DFT results

[r2SCAN] Cl at the Σ19 symmetric tilt grain boundary of bcc Mo with boundary plane (116) and tilt axis [11̄0], area per solute atom of 0.61 nm² (remark: not checked against measurements): free-surface segregation energy from a substitutional site in bulk Mo (negative if bound) (solute at its most stable site on either fracture surface) = -6.55 eV